Task: estimate the PET-MAD-S 1.6+D3(BJ) (machine-learned potential) result for K2AlH5 [P4/mmm].
Answer: volume 15 Å³/atom